Simulation summary

With HSE06-D3(BJ)//r2SCAN+rVV10, we obtain for the reaction Hf(NMe2)4 → HfC8H24N4(H)* (in which the surface's O-H bond parts, with what it took from the surface in brackets; Hf(NMe2)4 = tetrakis(dimethylamido)hafnium) at a full inhibitor layer of butyltrihydroxysilane (bound by Si(nBu)(OH)3 + OH* → SiC4H11O3* + H2O; 4.2 per nm²) on amorphous HfO2 with 6.7 OH per nm² (1.19 nm² cell) (remark: not checked against measurements; one patch of a glass that a learned potential made; the reference layer relaxed to a lower form) a reaction energy with the products still adsorbed, referenced to the separated reactants of -0.93 eV. With r2SCAN+rVV10, we obtain for the reaction Ru(PhEt)(Et-chd) → C16H21Ru* + H* (by C-H scission, with further changes of bonds; Ru(PhEt)(Et-chd) = (1-ethyl-1,4-cyclohexadiene)(ethylbenzene)ruthenium) on clean TiSi2(001) with the C54 structure (lateral cell area: 1.57 nm²) (remark: not checked against measurements; other bonds change too; the slab has a lower form) a reaction energy with the products still adsorbed, referenced to the separated reactants of -2.96 eV.